With r²SCAN, we obtain for tetragonal ZrIr₂Zn [No. 123] a shortest Ir–Zn bond length of 2.74 Å and a shortest Zr–Ir bond length of 2.74 Å. Calculations on orthorhombic NbWPd₆ [No. 25] with r²SCAN yield a NN Pd–Pd separation of 2.69 Å, a shortest Nb–Pd bond length of 2.72 Å and a shortest W–Pd bond length of 2.72 Å. With r²SCAN+rVV10, we obtain for monoclinic Li₃NdHo₂Te₆ [No. 12] a shortest Li–Te bond length of 2.98 Å, a shortest Ho–Te bond length of 3.06 Å and a shortest Nd–Te bond length of 3.14 Å. With r²SCAN, we obtain for FeNi5Pt6 [Cmmm] a shortest Ni–Pt bond length of 2.61 Å and a shortest Fe–Pt bond length of 2.62 Å. Calculations on ZrRh6Ge3P [P-6m2] with r²SCAN yield a shortest Rh–P bond length of 2.36 Å, a shortest Rh–Ge bond length of 2.40 Å and a shortest Zr–Ge bond length of 3.03 Å. With r²SCAN+rVV10, we obtain for hexagonal Eu(SH)Br [No. 186] a shortest H–S bond length of 1.34 Å, a shortest Eu–S bond length of 2.89 Å and a shortest H–Br bond length of 3.05 Å. With r²SCAN, we obtain for tetragonal Ni₉Rh₂Cu [No. 123] a shortest Ni–Cu bond length of 2.48 Å, a NN Ni–Ni separation of 2.48 Å and a shortest Ni–Rh bond length of 2.51 Å. Calculations on orthorhombic Cr₃Rh₂Ir₃ [No. 71] with r²SCAN yield a shortest Cr–Ir bond length of 2.65 Å and a shortest Rh–Ir bond length of 2.67 Å.